compound; system; functional; remark; result
bare Cu(111) surface; MoCl5 adsorbed, 0.88 nm² cell; rev-vdW-DF2//r²SCAN+rVV10; this method missed its lab check on desorption; molecular adsorption energy (negative if bound) -2.63 eV
alpha-MoTe₂; Y_{Mo}; r²SCAN+rVV10; the spin is unsure; local moment on the Y atom (charge -2, in its PAW sphere) 0.04 μB
trimethylsilylated α-cristobalite SiO₂(101) (2.4 OSiMe3/nm², 2.4 OH/nm²); "F atom (in CHF2; bonded to C; one of 2 alike) of reacted CF2 (turned into CHF2 (with H from the slab, on C)), coverage 0.61 per nm²"; HSE06 ΔSCF on r²SCAN+rVV10 geometries; "its lab check passed, but had no case like this; one of several forms of this termination; other products may be lower"; core-level F 1s binding energy (from the vacuum level of the adsorbate-free surface, calibrated to one measured line) 692.16 eV
H atom transfer from adsorbed CH₃N(CH₂)CH₃ to the Al-terminated Al₃Ti(110) surface, leaving CH₃N(CH)CH₃*; -; rev-vdW-DF2; this method missed its lab check; activation barrier from the adsorbed reactant 0.97 eV
underdense amorphous InGaZnO₄ of density 5.53 g/cm³; "O atom (bonded to 1 In, 1 Ga and 1 Zn; 2.86 Å from the defect) at interstitial H (charge -1; as H on metal; nearest metals Zn at 1.8 Å, In at 1.9 Å, Ga at 2.6 Å, Zn at 2.7 Å and Ga at 3.4 Å)"; HSE06 on r²SCAN geometries; "such values missed their lab check; a learned potential made the glass; usually not the lowest form at this charge"; quadrupole coupling C_Q of ¹⁷O 5.49 MHz
TiN(100) (clean surface); "reaction Mo(NtBu)2(NMe2)2 → Mo(NtBu)2(NMe2)* + NMe2* (Mo(NtBu)2(NMe2)2 = bis(tert-butylimido)bis(dimethylamido)molybdenum) at a full inhibitor layer of ethanol (bound by EtOH → C2H5O* + ½ H2; 6.7 per nm²), less one molecule per cell,, 1.78 nm² cell"; r²SCAN+rVV10; not checked against measurements; "transition-state energy (relative to the separated reactants) 1.12 eV; activation barrier (from the adsorbed state) 1.83 eV; shift of the transition-state energy by the inhibitor (inhibited less uninhibited surface, each at its best site) 4.14 eV"
F dopant at the O site of amorphous In-Zn-O with cation ratio In:Zn = 2:1; charge -1, as a fluoride ion, with two electrons trapped near it, with F bonded to Zn at 1.98 Å, Zn at 2.16 Å, Zn at 2.47 Å; r2SCAN; "a learned potential made the glass; the ion has left its site, so it's more like an interstitial near a neutral vacancy; in a larger cell the conduction band may take its electrons"; "highest harmonic wavenumber of the defect's atoms, with the host held 381 cm-1; Bader charge of that F -0.82 e"
CoH* + H* → Co* + H₂* on CoAl(110) (mixed Al/Co termination); -; r²SCAN+rVV10//rev-vdW-DF2; "the same calculation in rev-vdW-DF2 missed its lab check; the energy of spin polarization is rev-vdW-DF2's; the program warned about an electronic state; may be too high, as its change with spin is borrowed; probably too high; only an estimate, as no saddle converged; the slab's lower magnetic state isn't used"; activation barrier from the separately adsorbed reactants 1.33 eV
amorphous In-Ga-Zn oxide (In:Ga:Zn = 5:1:6); "In atom (neighbours O at 2.07, 2.09, 2.11, 2.17 and 2.17 Å; nearest metal Zn at 3.08 Å; 2.55 Å from the defect) at interstitial H (charge 0; as H on metal; nearest metals Zn at 1.7 Å, Zn at 2.0 Å, Zn at 2.5 Å, In at 2.6 Å and Zn at 3.0 Å)"; LAK on r²SCAN geometries; "a learned potential made the glass; the structure isn't a minimum in HSE06; this form is never the stable one in HSE06"; "net s spin on the atom (in its PAW sphere) -0.002 electrons; net p spin on the atom (in its PAW sphere) -0.003 electrons; net d spin on the atom (in its PAW sphere) 0.001 electrons"
amorphous multicomponent oxide with In, Ga and Zn cations in a mole ratio of 1:3:2; "O atom (bonded to 2 In and 1 Ga; 3.17 Å from the defect) at interstitial H (charge +1; as a hydroxyl; nearest metals Zn at 2.5 Å, In at 2.7 Å, Zn at 2.8 Å, Ga at 3.0 Å and Zn at 3.0 Å)"; r2SCAN; "not checked against measurements; a learned potential made the glass; without the cell's charged background, about 0.2 eV higher per unit of positive charge; with the core hole its sign may differ"; "initial-state O 1s binding-energy shift (relative to its element's mean in the defect-free film) 0.15 eV; initial-state O 1s binding-energy shift (relative to the same atom without the defect) -0.05 eV"
GaN; Ge_{N}, charge +2, spin 3/2, about C3v symmetry, nucleus: N with 4 Ga at 1.90 to 1.96 Å, 3.32 Å from the atom with the most spin, mean of 3 alike; PBEsol on HSE06 geometries; -; "isotropic ¹⁴N hyperfine coupling a 2.69 MHz; axial ¹⁴N hyperfine coupling b (A∥ = a + 2b) 1.38 MHz; quadrupole coupling eQVzz/h of ¹⁴N 0.44 MHz; net spin on the atom (in its Voronoi cell) 0.079 electrons"
amorphous gallium-zinc oxide (1:1 Ga:Zn); "O atom (bonded to 1 Ga and 3 Zn; 3.73 Å from the defect) at interstitial H (charge -1; as H on metal; nearest metals Zn at 1.7 Å, Zn at 1.8 Å, Ga at 2.5 Å, Zn at 3.1 Å and Ga at 3.3 Å)"; r2SCAN; "such values missed their lab check; a learned potential made the glass; usually not the lowest form at this charge"; "quadrupole coupling C_Q of ¹⁷O 2.76 MHz; field-gradient asymmetry η 0.75"
the gas-phase dissociative electron attachment e⁻ + SnMe2(iPr) → SnMe2⁻ + iPr; -; B2GP-PLYP-D3(BJ)//ωB97X-D3(BJ); not checked against measurements; thermochemical threshold energy at 0 K 0.60 eV
Si0.5Ge0.5(100)-(2×1), with one H on each dimer atom; Al atom (bonded to H and 3 Cl) of intact adsorbed AlCl3, coverage 0.82 per nm²; PBEsol ΔSCF on r²SCAN+rVV10 geometries; "its lab check passed, but had no case like this; one random arrangement of the alloy; its calibration, in a metal, may not carry over"; core-level Al 2p3/2 binding energy (from the vacuum level of the adsorbate-free surface, calibrated to one measured line) 79.36 eV
I atom transfer from adsorbed SiHI to the Si-terminated CoSi₂(111) surface, leaving SiH*; -; optB88-vdW//rev-vdW-DF2; not checked against measurements; reaction energy (each species adsorbed separately) -0.17 eV
the gas-phase oxygen transfer Co(CO)2(NO) + N2O → CoO(CO)2(NO) + N2; -; ωB97M-V//ωB97X-D3(BJ); spin-contaminated; "Eckart tunneling factor at the highest transition state (100 °C, triplet path) 1; Eckart tunneling factor at the highest transition state (200 °C, triplet path) 1; Eckart tunneling factor at the highest transition state (300 °C, triplet path) 1; Eckart tunneling factor at the highest transition state (400 °C, triplet path) 1"